When C₁₃H₁₁CoNO₆ (P1̄, No. 2) is calculated with r2SCAN+rVV10, the bulk modulus is 30 GPa.

We ran r2SCAN+U on La<sub>4</sub>Co<sub>3</sub>MnO<sub>12</sub> (P-1, No. 2) and found that its net magnetization is 0.50 μB/atom.

We ran r²SCAN on YMg<sub>3</sub>Ag<sub>2</sub> (P6/mmm, No. 191) and found that its heat of formation is -0.18 eV/atom.

When Y<sub>4</sub>Ir<sub>7</sub>Sn<sub>6</sub> (Im-3m, No. 229) is calculated with r²SCAN, the unscreened Drude plasma frequency ħω_p is 2.47 eV, the lowest-energy plasmon is 15.83 eV, the solar absorptance α<sub>s</sub> (opaque) is 52 %, the visible transmittance T<sub>vis</sub> at a film thickness of 10 nm is 17 % and the mean interband ε″ (800–2500 nm) is 13.

When CeNF (P4/nmm) is calculated with r²SCAN, the minimum cerium–nitrogen bond distance d<sub>min</sub> is 2.29 Å and the minimum cerium–fluorine bond distance d<sub>min</sub> is 2.58 Å.

When Rb<sub>3</sub>KAs<sub>2</sub>O<sub>5</sub> (Cm, No. 8) is calculated with r²SCAN, the energy offset between the first and second valence bands is 0.40 eV.

We ran r²SCAN on Sr<sub>3</sub>Ni<sub>4</sub>Ga<sub>2</sub> (C2/m, No. 12) and found that its interband ε<sub>2</sub> at 3 eV is 7.6 and its interband ε<sub>2</sub> at 5 eV is 3.7.

When Ca<sub>2</sub>WMoO<sub>6</sub> (C2/m, No. 12) is calculated with r2SCAN+U, the minimum tungsten–oxygen bond distance d<sub>min</sub> is 1.92 Å, the minimum molybdenum–oxygen bond distance d<sub>min</sub> is 2.09 Å and the minimum calcium–oxygen bond distance d<sub>min</sub> is 2.36 Å.

We ran r²SCAN on Sc<sub>4</sub>Pd<sub>2</sub>CuAg (R-3m, No. 166) and found that its volume-normalized absorption cross section of a small nanosphere in water (400–700 nm) is 28 μm²/μm³ and its volume-normalized absorption cross section of a small nanosphere in water (700–1350 nm) is 8.2 μm²/μm³.

When In<sub>7</sub>Cl<sub>9</sub> (Pa-3, No. 205) is calculated with r2SCAN+rVV10, the indium 5s occupation number per atom is 1.7, the centroid of the occupied In 5s PDOS (E<sub>VBM</sub> = 0) is -2.49 eV, the indium 5p occupation number per atom is 0.9, the chlorine 3p occupation number per atom is 5.4 and the centroid of the occupied Cl 3p PDOS (E<sub>VBM</sub> = 0) is -3.15 eV.

When SrSeO<sub>3</sub> (P2<sub>1</sub>/m, No. 11) is calculated with r²SCAN, the main component V<sub>zz</sub> of the EFG tensor at Sr is -3.84 ×10²¹ V/m², the asymmetry parameter of the electric field gradient at Sr is 0.33, the modulus of the strontium nuclear quadrupole coupling e²Qq/h is 28.3 MHz, the Sr NQR frequency ν<sub>NQR</sub> (highest line) is 4.68 MHz, the main component V<sub>zz</sub> of the EFG tensor at Se is -35.0 ×10²¹ V/m² and the asymmetry parameter of the electric field gradient at Se is 0.03.

When Pu2(SO4)3 (C2/c) is calculated with r2SCAN+U, the spin splitting between the valence band edges is 2.24 eV and the fully spin-polarised energy range at the bottom of the conduction band is 1.69 eV.

We ran r²SCAN on Mn<sub>4</sub>CoRu (Cmmm, No. 65) and found that its PDOS(E<sub>F</sub>) of manganese 3d orbitals per eV per atom of Mn is 0.30, its PDOS(E<sub>F</sub>) of cobalt 3d orbitals per eV per atom of Co is 0.57 and its PDOS(E<sub>F</sub>) of ruthenium 4d orbitals per eV per atom of Ru is 0.81.

When MgCoRh2 (P4/mmm) is calculated with r²SCAN, the interband ε<sub>2</sub> at 0.5 eV is 25, the interband ε<sub>2</sub> at 0.75 eV is 24, the interband ε<sub>2</sub> at 1 eV is 34, the interband ε<sub>2</sub> at 1.25 eV is 44, the interband ε<sub>2</sub> at 1.5 eV is 45 and the interband ε<sub>2</sub> at 2 eV is 28.

We ran r²SCAN on Mg2HfTi (R3m) (remark: metallic, and in good metals electrons carry most of the heat) and found that its ratio of bulk modulus to shear modulus is 1.65, its longitudinal speed of sound is 4.76 km/s, its shear wave velocity is 2.75 km/s, its Debye-averaged speed of sound is 3.06 km/s, its Debye characteristic temperature is 329 K and its κ<sub>L</sub>,min is 0.75 W m-1 K-1.

We ran r2SCAN+rVV10 on Rb3Ce2YS6 (C2/m) and found that its minimum yttrium–sulfur bond distance d<sub>min</sub> is 2.78 Å, its minimum cerium–sulfur bond distance d<sub>min</sub> is 2.87 Å and its minimum rubidium–sulfur bond distance d<sub>min</sub> is 3.31 Å.

When CdIn<sub>2</sub>I<sub>2</sub>Cl<sub>2</sub> (C2/m, No. 12) is calculated with r2SCAN+rVV10, the mean Bader basin volume V<sub>Bader</sub> of Cd is 17.6 Å3, the mean Bader basin volume V<sub>Bader</sub> of In is 29.5 Å3, the mean Bader basin volume V<sub>Bader</sub> of I is 47.1 Å3 and the mean Bader basin volume V<sub>Bader</sub> of Cl is 29.1 Å3.

We ran r2SCAN+rVV10 on BaRhSb (P2<sub>1</sub>3, No. 198) and found that its minimum rhodium–antimony bond distance d<sub>min</sub> is 2.53 Å and its minimum barium–rhodium bond distance d<sub>min</sub> is 3.23 Å.

We ran r²SCAN on Ag₆CrSiO₈ (I4₁/amd) and found that its ratio of bulk modulus to shear modulus is 3.41, its longitudinal speed of sound is 4.20 km/s, its shear wave velocity is 1.93 km/s, its Debye-averaged speed of sound is 2.17 km/s, its Debye characteristic temperature is 270 K and its κ<sub>L</sub>,min is 0.78 W m-1 K-1.

When SrNdH<sub>5</sub> (I4<sub>1</sub>md, No. 109) is calculated with r2SCAN shifted to the HSE06 gap, the refractive index in the long-wavelength limit is 2.27, the high-frequency dielectric constant is 5.16, the optical constant n at 589 nm is 2.44, the optical anisotropy Δn in the long-wavelength limit is 0.002, the 589 nm birefringence is 0.033 and the energy at which direct absorption first reaches 1 per micrometre is 3.23 eV.

When SrCaAg<sub>2</sub>Cl<sub>6</sub> (R3, No. 146) is calculated with r²SCAN, the r²SCAN bandgap excluding SOC is 3.12 eV.

We ran HSE06 on La<sub>4</sub>Te<sub>2</sub>S<sub>3</sub> (Cmce, No. 64) and found that its calculated band gap is 0.00 eV.

We ran r²SCAN on La<sub>3</sub>Ni<sub>2</sub>PdSn<sub>3</sub> (P-62m, No. 189) and found that its CIE 1976 lightness is 78, its a* is 1, its b* value is 0.00 and its C*<sub>ab</sub> is 1.

We ran r²SCAN on SrIr<sub>4</sub>Si<sub>3</sub> (P4/mmm, No. 123) and found that its minimum iridium–silicon bond distance d<sub>min</sub> is 2.35 Å and its minimum strontium–silicon bond distance d<sub>min</sub> is 3.20 Å.